Simulation summary

* Mg₄SSeTe₂ (P3m1): r2SCAN meta-GGA hole conductivity effective mass (directional harmonic mean) 0.558 mₑ
* antiperovskite Sr₃PbO (Pm3̄m): PBE0 calculated bandgap 0.0 eV
* Sc₂Mn₂N₃Cl₃ (P6̄m2): RPBE near-Fermi-level density of states (DOS, window half-width ≈ 0.2 eV) 0.168 states/eV per atom, degree of spin polarisation around EF 65.42 %, maximum spin magnetic moment on a single atom 3.997 μB
* InGaAl₂O₆ (R3), -1.2% (101̄0) biaxial strain: DFT (PBEsol) electron band mass 0.31 mₑ
* Bi₄AsO₄I (C2/m): PBEsol+D3(BJ) calculated bandgap 0.0 eV
* Li₃Ba₄Co₂P₆ (Cmcm): DFT (PBE) magnetic moment per atom 0.1 Bohr magnetons per atom
* Sn (P4/nmm), +2% strain along the [001] axis, no transverse cell relaxation: WC near-Fermi-level density of states (DOS, window half-width ≈ 0.4 eV) 0.545 states/eV per atom
* TiSi₃O₈ (C2/m), +1.5% (010) biaxial strain: DFT-LDA (remark: doubtful) electron band mass 2.15 mₑ
* Hf₂Ti₅N₇ (Immm): DFT (PBEsol) formation energy -1.9 eV per atom
* Zn₂Ga₃AlO₈ (R3̄m): GLLB-SC calculated bandgap 5.1 eV
* Sc₂GaAlO₆ (P6̄m2): r2SCAN meta-GGA electron band mass 0.58 mₑ
* Mn₆SnGeC₂ (P4/mmm): DFT (PBE) average volume per atom 11 Å³ per atom
* elpasolite Rb2KScF6 (Fm-3m): optB88-vdW electron band mass 0.52 mₑ
* TaNb₃P₄ (Cc), Cc ordering, 38% unlike pairs: PET-OMAD-S+D3(BJ) (machine-learned potential) E − E(C2 ordering) 0.273 meV/atom
* MgLuIn3Tl3 (P-4m2), +0.5% biaxial strain in the (001) plane: DFT (PBEsol) strain component in the direction normal to (001) -0.879 %
* Sn₃GeO₈ (Pmmm): DFT (PBEsol) unit cell dimension a 3.142 angstrom, b-axis length 6.608 angstrom, cell parameter along the c axis 6.673 angstrom, crystallographic density Dx 6.672 g/cm3, average nearest-neighbor distance ⟨dNN⟩ 1.997 angstrom
* high quartz (SiO₂): r2SCAN meta-GGA (remark: doubtful) hole conductivity effective mass (directional harmonic mean) 3.040 mₑ
* FePtPdNi (Cmmm): DFT (PBE) unit cell dimension a 7.499 angstrom, b-axis length 10.82 angstrom, cell parameter along the c axis 2.700 angstrom, crystallographic density Dx 12.62 g/cm3, average nearest-neighbor distance ⟨dNN⟩ 2.602 angstrom, minimum first-shell coordination distance d_min of Ni 2.551 angstrom
* Fe₄CoNi (Amm2), shear strain of +0.75% between the [010] and [100] directions: DFT (PBE) near-Fermi-level density of states (DOS, window half-width ≈ 0.2 eV) 0.922 states/eV per atom, degree of spin polarisation around EF -63.91 %, maximum spin magnetic moment on a single atom 2.744 μB, E_strain 0.248 meV/atom, shearing stress (τ) 0.902 GPa
* WMo₂N₃ (P3̄m1): SevenNet-0 (machine-learned potential) frequency of the lowest Γ-point optical mode (negative values denote imaginary frequencies) 51.09 1/cm
* Sn₃SiO₈ (Immm), +2.25% (001) biaxial strain, out-of-plane dimension fixed: revPBE hole conductivity effective mass (directional harmonic mean) 1.521 mₑ
* Al₄Te₂SeS (P3m1), +3% (0001) biaxial strain: PBE+D3(BJ) average volume per atom 28 Å³ per atom
* ZrPtS₂Se₂ (P2/m): DFT (PBE) (remark: doubtful: it includes the strain energy of another functional's geometry) formation energy -0.8 eV per atom
* Cu₆InBi (Pmm2): PET-MAD-S 1.6 (machine-learned potential) frequency of the lowest Γ-point optical mode (negative values denote imaginary frequencies) 64.66 1/cm